Calculated properties

formula; space group; system; functional; remark; energy of formation [eV per atom]; experiment
W4Te7S; Pm; -; r²SCAN+D3(BJ); -; -0.2; -
Hf₂Se₈TaZr; No. 6; -; rev-vdW-DF2; -; -1.2; -
OTi₂Zn; No. 63; -; LDA; doubtful: it includes the strain energy of another functional's geometry; -1.6; -
TaV4Pd; Cmmm; -; LDA; doubtful: it includes the strain energy of another functional's geometry; -0.1; -
As₃Mo₂; No. 12; -; HSE06; -; -0.3; -
AsAuSe; No. 29; -; r²SCAN+D3(BJ); -; -0.1; -
Br₄Cl₂Rb₂Te; No. 87; -; r²SCAN+D4; doubtful; -1.4; -
C₆MoN₂Ti₆V; No. 6; -; GAM; doubtful: it includes the strain energy of another functional's geometry; -0.3; -
HfS₄Sn; No. 26; isolated sheet, 1-layer; r²SCAN+D3(BJ); -; -1.1; -
C₇Nb₁₀; No. 12; -; GAM; doubtful: it includes the strain energy of another functional's geometry; -0.1; -
N₂RbV; No. 227; -; AM05; -; -0.8; -
W4Mn3Cr5Ge2Si2; Fmm2; -; r²SCAN+rVV10; -; 0.0; -
YAuSi; Pnma; -; HSE06; doubtful: it includes the strain energy of another functional's geometry; -0.9; -
Mo₂N₃; No. 8; -; PBEsol; -; -0.6; -
In3GaP4; Pm-3m; -; PET-MAD-S 1.6 (machine-learned potential); -; 0.0; -
BaMgBiF; P4/nmm; -; PET-MAD-S 1.6 (machine-learned potential); -; -2.1; -
PtScTi; No. 189; -; mBEEF; doubtful: it includes the strain energy of another functional's geometry; -1.0; -
Hg2Mg3STe3Se; Pm; -; MACE-MPA-0 (machine-learned potential); -; -0.7; -
AlCu₁₂Ti₃; No. 42; -; PET-MAD-S 1.6 (machine-learned potential); -; -0.1; -
AgCl₇Rb₂; No. 12; -; PBEsol; -; -1.0; -
MoSe₄V; No. 6; isolated sheet, 1-layer; PET-OMAD-S (machine-learned potential); doubtful: it includes the strain energy of another functional's geometry; -0.7; -
Cl₂PtTe; No. 2; isolated sheet, 1-layer; rev-vdW-DF2; doubtful: it includes the strain energy of another functional's geometry; -0.4; -
Mg3Au2Zn; P4/mmm; -; PBEsol; -; -0.4; -
TaWNb2Co6Al6; I4mm; -; r2SCAN; doubtful: it includes the strain energy of another functional's geometry; -0.1; -
Cd₃S₂Se₂Te₂Zn₃; No. 8; -; HSE06; -; -0.7; -
MgO₄S; No. 141; -; r²SCAN+rVV10; -; -2.1; MgO4S (orthorhombic): formation enthalpy = -1284.9 kJ/mol, or -2.2195 eV/atom (298 K)
Cu₇PdPt₄; No. 164; -; r²SCAN-L; doubtful: it includes the strain energy of another functional's geometry; -0.1; -
GeHgRb₂Se₄; No. 82; -; LDA; doubtful: it includes the strain energy of another functional's geometry; -0.7; -
Hf4CoAg; P4/mmm; -; MACE-MPA-0 (machine-learned potential); -; -0.2; -
Al₅CuPtSr; No. 44; -; SevenNet-0 (machine-learned potential); -; -0.6; -
CaF₆GaIn; No. 149; -; HSE06; doubtful: it includes the strain energy of another functional's geometry; -3.0; -
Cu₂Pt₇; No. 162; -; PET-OMAD-S (machine-learned potential); -; -0.1; -